With r2SCAN+rVV10, we obtain for Cs2AgGaF6 (space group Fm-3m) a B0 of 58 GPa. Calculations on triclinic N2S6O3 (space group P1, #1) with PBE+D3 yield a mean atomic volume of 19.9 A^3/atom. Calculations on monoclinic LuHfTaO6 (space group Cc, #9) with GW (G0W0 from r2SCAN) yield a theoretical band gap of 5.99 eV. Calculations on orthorhombic Co(OH)2F (space group P212121, #19) with r2SCAN+U+rVV10 yield a crystal density of 4.32 g/cm³.